Simulation summary

According to PBEsol+D3(BJ), a 2D form of Bi<sub>3</sub>S<sub>4</sub>Sb<sub>3</sub>Se<sub>5</sub> (remark: doubtful: it includes the strain energy of another functional's geometry) has a mixing energy relative to isostructural BiSbS<sub>3</sub> and BiSbSe<sub>3</sub> sheets of 0.32 meV/atom.

According to DFT-PBE, a 2D form of Bi<sub>2</sub>S<sub>3</sub>Sb<sub>2</sub>Se<sub>3</sub> has a mixing energy relative to isostructural BiSbS<sub>3</sub> and BiSbSe<sub>3</sub> sheets of 11.40 meV/atom.